Simulation summary

At the DFT-PBEsol level, the V_Se^{0} defect in Cd3SeTe2 (I-4m2) (periodic cell with 30 atoms) shows an average nearest-neighbor outward relaxation at the defect site of -0.273 angstrom and a largest displacement magnitude among host-lattice atoms of 0.773 angstrom.

At the DFT-PBE level, the V_O^{0} defect (next to 2 Sc) in ScPb2NbO6 (Amm2) (periodic cell with 30 atoms) shows an average nearest-neighbor outward relaxation at the defect site of 0.149 angstrom and a largest displacement magnitude among host-lattice atoms of 0.197 angstrom.

According to r2SCAN+D3(BJ), the Pt_Se^{0} defect in SnPtS2Se2 (P2/m) (periodic cell with 24 atoms) has an average nearest-neighbor outward relaxation at the defect site of -0.113 angstrom and a largest displacement magnitude among host-lattice atoms of 0.271 angstrom.

According to DFT-r2SCAN, the V_N^{0} defect (site 3 of 4) in Sc5AlN6 (P2/m) (periodic cell with 24 atoms) has an average nearest-neighbor outward relaxation at the defect site of 0.062 angstrom and a largest displacement magnitude among host-lattice atoms of 0.133 angstrom.

At the PBE+D3(BJ) level, the V_S^{0} defect (site 5 of 7) in Ta3NbS7Se (P3m1) (periodic cell with 36 atoms) shows an average nearest-neighbor outward relaxation at the defect site of 0.238 angstrom and a largest displacement magnitude among host-lattice atoms of 0.564 angstrom.

At the DFT-PBE level, the V_I^{0} defect in La2Ir2I (P63/mmc) (periodic cell with 30 atoms) shows an average nearest-neighbor outward relaxation at the defect site of -0.022 angstrom and a largest displacement magnitude among host-lattice atoms of 0.036 angstrom.

According to DFT-PBE, the V_Sb^{0} defect in GaAlPSb (R3m) (periodic cell with 28 atoms) has an average nearest-neighbor outward relaxation at the defect site of -0.256 angstrom and a largest displacement magnitude among host-lattice atoms of 0.595 angstrom.

According to DFT-PBE, the V_As^{0} defect (site 2 of 7) in In5Al2As7 (Cm) (periodic cell with 42 atoms) has an average nearest-neighbor outward relaxation at the defect site of -0.239 angstrom and a largest displacement magnitude among host-lattice atoms of 0.409 angstrom.

At the r2SCAN+D3(BJ) level, the V_S^{0} defect (site 3 of 3) in Mo4S3Se5 (P3m1) (periodic cell with 36 atoms) shows an average nearest-neighbor outward relaxation at the defect site of 0.017 angstrom and a largest displacement magnitude among host-lattice atoms of 0.116 angstrom.

At the PBE+D3(BJ) level, a neutral W vacancy in NbWSe2S2 (P3m1) (24-atom cell) shows an average nearest-neighbor outward relaxation at the defect site of 0.014 angstrom and a largest displacement magnitude among host-lattice atoms of 0.140 angstrom.

According to DFT-PBE, the V_Ti^{0} defect in TiNbSi4 (Amm2) (periodic cell with 30 atoms) has an average nearest-neighbor outward relaxation at the defect site of -0.105 angstrom and a largest displacement magnitude among host-lattice atoms of 0.178 angstrom.

At the DFT-r2SCAN level, the V_Ta^{0} defect (site 1 of 2) in KLiTa2O6 (R3) (periodic cell with 30 atoms) shows an average nearest-neighbor outward relaxation at the defect site of 0.366 angstrom and a largest displacement magnitude among host-lattice atoms of 0.921 angstrom.

At the DFT-PBEsol level, the V_Ba^{0} defect (site 1 of 3) in Ba4Nb2O9 (P63/m) (periodic cell with 30 atoms) shows an average nearest-neighbor outward relaxation at the defect site of 0.108 angstrom and a largest displacement magnitude among host-lattice atoms of 0.242 angstrom.

According to DFT-PBE, the V_O^{0} defect (site 3 of 3) in MnAlO3 (P-1) (periodic cell with 30 atoms) has an average nearest-neighbor outward relaxation at the defect site of 0.067 angstrom and a largest displacement magnitude among host-lattice atoms of 0.191 angstrom.

At the DFT-PBEsol level, the V_Se^{0} defect in SrSe (I4/mmm) ((001)-oriented, in-plane biaxial strain of +3%, supercell size 32 atoms) shows an average nearest-neighbor outward relaxation at the defect site of 0.008 angstrom and a largest displacement magnitude among host-lattice atoms of 0.034 angstrom.

According to DFT-PBE, a neutral Co vacancy (4-fold site) in Co3O4 (I41/amd) (28-atom cell) (remark: doubtful: the cells may be in different spin or electronic states, so their differences needn't come from the stated change) has an average nearest-neighbor outward relaxation at the defect site of 0.096 angstrom and a largest displacement magnitude among host-lattice atoms of 0.096 angstrom.